Y2CoHfO6 in P21/c | r²SCAN+U+rVV10 | theoretical band gap: 3.58 eV